Calculated properties

AM05 run on Sn2Ge5Si5 (P-4m2), neutral Cu at an interstitial site, 48-atom simulation cell, with respect to the elemental phases (remark: doubtful: it includes the strain energy of another functional's geometry) finished: ΔEf = 1.21 eV
evGW0@r²SCAN run on YCuW2O8 (P-1) finished: calculated bandgap energy = 2.50 eV
DFT-HSE06 run on ytterbium trialuminide, (311) film, around 8 angstroms thick, outermost aluminum swapped out for indium finished: density of states within about 0.2 eV of the Fermi energy = 0.369 states/eV per atom
DFT-r2SCAN run on Ba4AsSe2Cl (P2/m), substitutional S on the As site, substituted fraction x = 1/4 finished: calculated largest eigenvalue gap in the neighborhood of the Fermi level = 0.725 eV, calculated HOMO-LUMO gap = 0.000 eV
DFT-r2SCAN run on Ti2TaRh3 (110) (P4/mmm), 6.2 Å thick layer finished: electron work function = 4.27 eV
DFT-r2SCAN run on GaAl2Sb3 (Cc), Te substituting for Sb (site 1 of 3), 16.7% Te finished: lattice parameter a = 7.537 Å, b = 13.27 Å, c lattice constant = 7.610 Å, average nearest-neighbor distance at the 4-coordinate dopant site = 2.765 Å, relative change in volume per atom = 2.250 %
MS-PBEl run on Cu3In (0001) (P6_3/mmc), 10.7 Å thick layer (remark: doubtful: it includes the strain energy of another functional's geometry) finished: surface energy γ = 1.08 J/m^2
LAK run on Pb7Ga2 (P-31m) finished: density of states within about 0.4 eV of the Fermi energy = 0.498 states/eV per atom
DFT-HSE06 run on Al5As2Sb3 (R3m), (11-20) surface, 8.4 Å film finished: E_vac − E_CBM = 4.02 eV
DFT-r2SCAN run on Fe2Co3Ga (C2/m) finished: E_f = -0.16 eV atom⁻¹
SCAN+rVV10 run on ordered Hf0.5Zr0.5STe, neutral Te vacancy in a sheet, 36-atom host supercell (remark: doubtful) finished: electron work function = 4.87 eV
DFT-PBEsol run on SrNi2Si2N (I4/mmm), neutral Ni vacancy, 30-atom simulation cell, with respect to the elemental phases finished: ΔEf = 2.08 eV
optPBE-vdW run on Zn7S4Te3 (R3m), neutral Cu interstitial, 42-atom cell, from the pure elements (remark: doubtful: it includes the strain energy of another functional's geometry) finished: ΔEf = 2.30 eV
DFT-r2SCAN run on MgV2O4 (I4_1/amd), substitutional Zn on the vanadium site, substituted fraction x = 1/8 (remark: doubtful: the reference from which the result counts may be unsound) finished: energy of substitution = 2.20 eV
PBEsol+SOC run on PuIn (P4/mmm) finished: density of states within about 0.2 eV of the Fermi energy = 2.108 states/eV per atom, largest atomic spin magnetic moment = 5.030 Bohr magnetons, highest atom-resolved orbital moment mL in absolute value = 1.999 Bohr magnetons
PET-OMat-S (machine-learned potential) run on Sc4Pt3Ge (Pmm2) finished: volume = 19.1 Å³ per atom
r²SCAN+D3(BJ) run on alpha-gallium(II) telluride, substitutional Hg on the Ga site (site 1 of 3), with 16.7% mercury finished: lattice parameter a = 17.57 Å, b = 4.098 Å, c lattice constant = 10.64 Å, average nearest-neighbor distance at the 4-coordinate dopant site = 2.801 Å, relative change in volume per atom = 0.832 %
r²SCAN+rVV10 run on MoCoGe4 (110) (Pmc2_1), 9.5 Å thick layer finished: density of states within about 0.2 eV of the Fermi energy = 0.472 states/eV per atom
DFT-HSE06 run on cubic perovskite rubidium nickel trifluoride, substitutional Li on the Ni site, substituted fraction x = 1/6 (remark: doubtful) finished: calculated largest eigenvalue gap in the neighborhood of the Fermi level = 3.006 eV
DFT-r2SCAN run on VCl2I (Amm2), neutral I-on-Cl antisite (site 2 of 3), 32-atom cell finished: density of states within about 0.4 eV of the Fermi energy = 0.398 states/eV per atom, spin polarization ratio near the Fermi energy = 96.93 %, net spin magnetization integrated over the cell = 16 Bohr magnetons, largest atomic spin magnetic moment = 1.890 Bohr magnetons
DFT-PBEsol run on SrYCuS3 (P21/m), (010) surface, 3.9 Å film finished: surface energy γ = 0.71 J/m^2
r²SCAN+rVV10 run on Ag2HfCl6 (P-31m), sheet, 1L finished: ionisation energy = 7.06 eV
DFT-HSE06 run on La8Ru3Pt2 (P-1), neutral Pt on the La site (next to 2 Pt and 2 Ru), 26-atom simulation cell, with respect to the elemental phases (remark: doubtful: it includes the strain energy of another functional's geometry) finished: ΔEf = 0.71 eV
DFT-PBEsol run on Au2Ag7Ga2 (110) (C2/m), 9.3 Å thick layer finished: surface energy γ = 0.97 J/m^2
r²SCAN+D3(BJ) run on ordered MoS1.5Se0.5 (Pmc2_1), sheet, 4-layer (remark: doubtful) finished: ionisation energy = 5.90 eV
HSE12s run on Zn3Al (I4/mmm), neutral Zn vacancy (site 1 of 2), 32-atom host supercell finished: density of states within about 0.4 eV of the Fermi energy = 0.273 states/eV per atom
optPBE-vdW run on ScSbTe (010) (Pnma), 8.1 Å thick layer finished: density of states within about 0.2 eV of the Fermi energy = 0.313 states/eV per atom
optB88-vdW run on LaAu4ZnAl2 (R-3m) finished: density of states within about 0.4 eV of the Fermi energy = 0.396 states/eV per atom
TASK run on TaPtAl (F-43m) finished: conduction-band effective mass = 0.19 m₀
rVV10 run on ordered MoS0.5Te1.5 (P3m1), neutral Mo vacancy (site 4 of 4), 36-atom simulation cell, with respect to the elemental phases finished: ΔEf = 2.77 eV
DFT-HSE06 run on ordered SrAg2Te0.5S1.5 (Amm2) finished: calculated bandgap energy = 1.37 eV
DFT-r2SCAN run on ordered Ta0.2Nb1.8C (P3m1), substitutional B on the C site (site 2 of 5), with 20% boron finished: density of states within about 0.4 eV of the Fermi energy = 0.465 states/eV per atom